Crystal, Space group, Functional, Result
Hf2AuAl3, "R-3m, rhombohedral", r2SCAN, surface energy of the lowest termination of the easiest face 1.43 J/m²
ScRe2O6, "P21/c, monoclinic", r2SCAN, surface energy of the lowest termination of the easiest face 0.93 J/m²; work function of the lowest termination of the easiest face 6.73 eV